Simulation summary

MgB2F8 in C2/m; PET-MAD-S 1.6+D3(BJ) (machine-learned potential); E_f -3.3 eV per atom
In5NP2As2 in R3m; AM05; E_f -0.1 eV per atom
HfSi2S6 in P-31m; rev-vdW-DF2; E_f -0.9 eV per atom
Ta4Te5Se3 in Cm; rVV10; E_f -0.4 eV per atom
In2Al4N3Sb3 in P3m1; HSE06 (remark: doubtful: it includes the strain energy of another functional's geometry); E_f 0.0 eV per atom
ScPt2Al in P63/mmc; WC (remark: doubtful: it includes the strain energy of another functional's geometry); E_f -1.2 eV per atom
Mo2Ge in P4/nmm; PET-MAD-S 1.6 (machine-learned potential); E_f 0.1 eV per atom
MgZn4Se3Te2 in R3m; HSE06; E_f -0.8 eV per atom